{"compound": "Hf diffusion along the (10-12)[1-210] symmetric tilt grain boundary in hcp Ru", "method": "RPBE", "remark": "the same calculation in r2SCAN missed its lab check", "relative energy of substitutional Hf, referenced to the most stable Hf state there [eV]": 0.00, "excess energy of the Hf_Ru–V_Ru defect complex over the most favorable Hf state there [eV]": 1.19}